Calculated properties

| Compound | Symmetry | Theory | Remark | Formation energy referenced to the P63/mmc phases of BaS and SrS [meV atom⁻¹] |
|---|---|---|---|---|
| ordered Ba0.875Sr0.125S | P-6m2 | DFT (LDA) | doubtful: it includes the strain energy of another functional's geometry | 7.124 |